Q: What does r2SCAN+rVV10 give for the band of the O-H stretch of weakly hydrogen-bonded OH bonded to Si (the lower in wavenumber of 2 such; 4 modes per cell) on α-cristobalite SiO₂(101) surface with 4.9 single silanol groups per nm² (1.6 nm² per periodic cell) (remark: such values missed their lab check in r2SCAN+rVV10; rough for a hydrogen-bonded group)?
A: The band position with Morse anharmonic correction is 3495 cm^-1.

Task: estimate the r2SCAN+rVV10 result for the band of the O-H stretch of hydrogen-bonded OH bonded to Ga (one mode per cell) at the reacting site before the step O-ZrCl3* + H2O → O-ZrCl2(OH)* + HCl (earlier: ZrCl4 binds at O-H and loses Cl as HCl) on amorphous InGaZnO4 with 6.9 OH per nm² (1.2 nm² cell) (remark: such values missed their lab check in r2SCAN+rVV10; one small patch, and a learned potential made the glass; other bonds also changed, which the equation doesn't show; rough for a hydrogen-bonded group).
Answer: band position with Morse anharmonic correction 3448 cm^-1